First-principles data

BeCdSe2 (space group Cm) (-2.25% biaxial strain in the (010) plane) was studied in r2SCAN, where its first-shell Cd bond distance (max.) equals 2.616 Å and its strain along the (010) plane normal equals 1.929 %. Within HSE06, Cd4SSe3 (space group Pmn21) (pressure: 6 GPa) is found to have a first-shell Cd bond distance (max.) of 2.582 Å and a change in cell volume of -8.886 %. Within HSE06, Cd5ZnSeS3Te2 (space group Cm) (-1% biaxial strain parallel to (010)) is found to have a first-shell Cd bond distance (max.) of 2.825 Å and a strain along the (010) plane normal of 1.003 %. Within r2SCAN, Mg3CdO4 (space group Cmmm) (pressure: 15 GPa) is found to have a first-shell Cd bond distance (max.) of 2.230 Å and a change in cell volume of -7.533 %. Within r2SCAN, CdHgSTe (space group Pmm2) (-0.8% biaxial strain parallel to (001)) is found to have a first-shell Cd bond distance (max.) of 2.810 Å and a strain along the (001) plane normal of 1.233 %. Ca2CdIBr5 (space group Cm) (+1.2% [010] uniaxial strain) was studied in r2SCAN+D3(BJ), where its first-shell Cd bond distance (max.) equals 2.959 Å and its strain averaged over the two transverse directions equals -0.335 %. Mg2Cd2Hg2TeS5 (space group C2) (+3% uniaxial strain along [010]) was studied in HSE06, where its first-shell Cd bond distance (max.) equals 2.581 Å and its strain averaged over the two transverse directions equals -1.188 %. Within HSE06, orthorhombic Cd2SnO4 (-1.2% biaxial strain parallel to (100)) is found to have a first-shell Cd bond distance (max.) of 2.426 Å and a strain along the (100) plane normal of 0.993 %.